Computed values

TaFeO2Se2 [P2/m] was studied in PBEsol, where its energy of formation equals -1.22 eV/atom.
HfSSe [P2/m] was studied in optB88-vdW, where its energy of formation equals -1.69 eV/atom.
Within PBE+U, Ni3Sr2F10 [C2/m] is found to have an energy of formation of -3.06 eV/atom.
SnMoTe4 [P-6m2] was studied in r2SCAN (remark: doubtful: it includes the strain energy of another functional's geometry), where its energy of formation equals -0.05 eV/atom.
Within PET-OMAD-S (machine-learned potential), L12 Ti3Au is found to have an energy of formation of -0.28 eV/atom.
TaScSrBaO6 [P42/mmc] was studied in PW91 (remark: doubtful: it includes the strain energy of another functional's geometry), where its energy of formation equals -3.34 eV/atom.
Within LDA, LaTiSr2O6 [Fm-3m] is found to have an energy of formation of -3.13 eV/atom.
MgMnSSe [Pmm2] was studied in LDA (remark: not the ground state), where its energy of formation equals -0.82 eV/atom.
Within LDA, ordered MoS1.5Te0.5 [Imm2] (remark: doubtful: it includes the strain energy of another functional's geometry) is found to have an energy of formation of -0.85 eV/atom.
ordered PbS0.25Se0.5Te0.25 [Cm] was studied in LDA (remark: doubtful: it includes the strain energy of another functional's geometry), where its energy of formation equals -0.49 eV/atom.
Nb2MnB2 [P4/mbm] was studied in PBEsol, where its energy of formation equals -0.70 eV/atom.
LiAsSe2 [C2/m] was studied in r2SCAN, where its energy of formation equals -0.63 eV/atom.
Within PBEsol+D3, ordered GaP0.2Sb0.8 [Imm2] is found to have an energy of formation of -0.15 eV/atom.
BiAgNF [P3m1] was studied in rev-vdW-DF2, where its energy of formation equals -0.23 eV/atom.
InGaSTe [Pm] was studied in MACE-MPA-0 (machine-learned potential), where its energy of formation equals -0.39 eV/atom.
ordered Hf0.5Zr0.5O2 [P21/c] was studied in PBEsol (remark: doubtful: it includes the strain energy of another functional's geometry), where its energy of formation equals -3.55 eV/atom.
In2AlPAs2 [P3m1] was studied in PW91 (remark: doubtful: it includes the strain energy of another functional's geometry), where its energy of formation equals -0.32 eV/atom.
Within PBEsol, GaScLuN3 [I4mm] (remark: doubtful) is found to have an energy of formation of -1.36 eV/atom.
Within LDA, ordered CuSn0.5Ge0.5O3 [R3] is found to have an energy of formation of -1.38 eV/atom.
Within rVV10, GaB2N2P [Cm] is found to have an energy of formation of -0.40 eV/atom.
Within vdW-DF-C09, ordered SnSe1.25S0.75 [Cm] (Cm configuration, 50% heteroatomic pairs) (remark: doubtful: it includes the strain energy of another functional's geometry) is found to have an energy of formation of -0.47 eV/atom.
Within revPBE, MoTa3S7Se [P3m1] (remark: doubtful: it includes the strain energy of another functional's geometry) is found to have an energy of formation of -0.99 eV/atom.
half-Heusler TaFeSb [F-43m] was studied in PBE, where its energy of formation equals -0.27 eV/atom.
Al4PAs2Sb [R3m] was studied in PBEsol, where its energy of formation equals -0.34 eV/atom.